According to r2SCAN meta-GGA, H at an interstitial site (Hᵢ) in wurtzite AlN (q = +1) (remark: such values missed their lab check, which had only other elements) has a ΔE_B(Al 2p) w.r.t. perfect bulk (initial-state approx., 1 atom, 2.0 Å from defect center) of 0.96 eV, a ΔE_B(Al 2p) relative to the perfect crystal (initial state, mean of 3 atoms 2.3 Å from the defect centre) of 0.44 eV, a ΔE_B(Al 2p) w.r.t. perfect bulk (initial-state approx., 1 atom, 3.3 Å from defect center) of 0.42 eV and a ΔE_B(Al 2p) relative to the perfect crystal (initial state, mean of 3 atoms 4.2 Å from the defect centre) of 0.67 eV.